Simulation summary

Formula, Symmetry, Case, Theory, Remark, Result, measured
reactant complex (RC) for the abstraction MoO₂Cl₂(g) + CH₃(g) → MoO₂Cl(g) + CH₃Cl(g), -, multiplicity = 2, r²SCAN-D4//ωB97X-D3(BJ), not checked against measurements, enthalpy change from the free reactants at 298 K -7.6 kJ mol⁻¹, -
(101̄0)-oriented hexagonal niobium disilicide surface, P6₄22, outer planes as cut: Si2/Si/Nb2/Si at depths of 0.0/0.7/1.4/2.2 Å, RPBE//rev-vdW-DF2, not checked against measurements, WF 4.32 eV, NbSi2 (P6222): work function = 4.34 eV
polar orthorhombic Hf₀.₅Zr₀.₅O₂ (space group 29) with a cation-site Ti fraction of 9.38%, -, "no applied stress, random alloy modelled by one Zr₁₅Hf₁₄Ti₃O₆₄ SQS, single-domain, axis convention: 1 the longest axis, 3 parallel to P on the fluorite-referenced branch", r2SCAN, not checked against measurements, piezoelectric modulus e33 -1.95 C m⁻²; piezoelectric modulus e31 -3.33 C m⁻²; piezoelectric modulus e32 -2.26 C m⁻²; piezoelectric modulus e15 -0.59 C m⁻²; piezoelectric modulus e24 0.62 C m⁻², -
alpha-quartz silicon(IV) oxide, P3₂21, "carbon on the oxygen site adjacent to germanium on the silicon site, charge -1, spin 1/2, about C1 symmetry, nucleus: Si with 3 O at 1.63 to 1.65 Å and 1 C at 1.76 Å, 1.76 Å from the atom with the most spin", PBEsol on HSE06 geometries, -, atomic spin population (Voronoi partitioning) 0.041 electrons, -
initially clean Mo(110) after adsorption of 10.7 F atoms per nm², -, "removal of one surface atom as MoF6(g), 0.84 nm² supercell", rev-vdW-DF2//r²SCAN+rVV10, not checked against measurements; an upper bound, "lowest removal energy found among the sites, with any ligands supplied by the surface 6.87 eV", -
the gas-phase reaction InCpCl2 → InCl2 + Cp, -, -, a collision-limit estimate on PBE0-D3(BJ), not checked against measurements, common logarithm of an upper bound on the high-pressure-limit rate constant in s⁻¹ at 200 °C -3.5; common logarithm of an upper bound on the high-pressure-limit rate constant in s⁻¹ at 300 °C 0.6; common logarithm of an upper bound on the high-pressure-limit rate constant in s⁻¹ at 400 °C 3.4, -
amorphous gallium-zinc oxide (1:5 Ga:Zn), -, "Zn atom (bonded to 3 O and 1 H; to 4 O without the defect; 1.84 Å from the defect) at an O vacancy holding one H (charge -1; as H on metal; the missing O was bonded to 4 Zn; nearest metals Zn at 1.8 Å, Zn at 1.8 Å, Zn at 2.2 Å, Zn at 2.7 Å and Zn at 3.3 Å)", r2SCAN, "such values missed their lab check; a learned potential made the glass; metals trap two of the electrons, and in HSE06 such forms are almost never as stable as charge +1", ⁶⁷Zn quadrupole coupling C_Q (eQV_zz/h) 16.4 MHz; asymmetry parameter of the nuclear quadrupole interaction 0.26, -
the gas-phase dissociation ZrCl3I⁺ → ZrCl2I + Cl⁺, -, -, ωB97M-V//ωB97X-D3(BJ), not checked against measurements, reaction energy for dissociation at 0 K 8.04 eV, -